{"compound": "CsBa6Zr7O21", "space_group": "P2/m, monoclinic", "system": "neutral O-site vacancy, O-rich", "method": "r²SCAN", "ΔEf [eV]": 0.0}
{"compound": "Er8WMo7O24", "space_group": "P21/c, monoclinic", "system": "neutral Mo-site vacancy, Mo-rich", "method": "r2SCAN+U", "ΔEf [eV]": 0.3}